the hcp Ru(0001) / 7.3 O atoms per nm² / CsCl-type NiAl(110) junction (stacking listed from the bottom, 13:7 coincidence supercell, up to 1.1% strain, close-packed rows aligned) was studied in r2SCAN + Landauer transport (remark: this method missed its lab check on sharp joins of pure metals; an idealized interface; a lower structure may exist), where its specific resistance equals 1.86 fΩ m², its mean electron reflection probability (incident from the lower Ru) equals 77.6 %, its mean electron reflection probability (incident from the upper NiAl) equals 63.2 % and its Landauer conductance per area equals 0.3785 ×10¹⁵ S/m².
The (223) surface of Al3Sc (L12 structure, unreconstructed, vicinal to (111), lowest-energy edge termination in PBEsol at midway chemical potentials, whose least coordinated atom is Sc with 7 neighbours, with 0.33 more Sc atoms per period than the crystal and its terraces would have) was studied in r2SCAN+rVV10 on rescaled PBEsol geometries (remark: not checked against measurements), where its work function equals 4.14 eV.
The ($\mathrm{P_{Si}}$–$\mathrm{C_{Si}}$) defect complex in α-quartz silicon(IV) oxide (space group P3$_2$21) (C1-symmetric defect with net charge +1) was studied in RPBE at r2SCAN's lattice, where its mean distance from C to 3 O neighbours (for the defect's C) equals 1.294 Å and its bond length P-O (the shortest at the defect) equals 1.478 Å.
Within r2SCAN meta-GGA, near-interface H interstitial in nitrided SiO$_2$/4H-SiC on the polar faces (1.2 Å into the amorphous SiO2 from interface 2, the C face, (000-1), of 4H-SiC against nitrided SiO2, bonded to 1 N at charge +1, bonded to 1 O at charge -1, Fermi level at the VBM of 4H-SiC, against H2 molecules) (remark: one site in one model; the H stays a proton, with its electrons on the stack's own atoms; not checked against measurements) is found to have a formation energy (charge 0) of 0.60 eV and a formation energy (charge -1) of 2.10 eV.
Within scalar-relativistic CCSD(T), an isolated neutral He–Cu atom pair (state: lowest found, energy reference: free atoms) (remark: not checked against measurements) is found to have an interaction energy (0.6 Å apart) of 70.53 eV, an interaction energy (0.7 Å apart) of 41.80 eV, an interaction energy (0.8 Å apart) of 24.84 eV, an interaction energy (0.9 Å apart) of 14.72 eV, an interaction energy (1 Å apart) of 8.740 eV and an interaction energy (1.1 Å apart) of 5.254 eV.
the reaction cyclo[C(CH2CH3)(O)CHCHCHCH]* → cyclo[C(CH2CH3)(O)CHCCHCH]* + H* on Ir(211) was studied in harmonic transition-state theory on rev-vdW-DF2 (remark: this method missed its lab check on barriers), where its log10 of the forward rate constant in s⁻¹ (200 °C) equals 4.3, its log10 of the forward rate constant in s⁻¹ (300 °C) equals 5.8, its log10 of the forward rate constant in s⁻¹ (400 °C) equals 6.9 and its log10 of the backward rate constant in s⁻¹ (300 °C, per site at unit coverages) equals 8.0.
the gas-phase dissociative ionization e⁻ + Zn(SiMe3) → Zn + SiMe3⁺ + 2 e⁻ was studied in CCSD(T)//ωB97X-D3(BJ) (remark: not checked against measurements), where its thermochemical threshold energy at 0 K equals 6.89 eV.
Within RPBE//rev-vdW-DF2, CHCC* dissociation into CH* and C2* on the Co/Si-terminated CoSi$_2$(110) surface is found to have an activation barrier from the adsorbed reactant of 1.61 eV.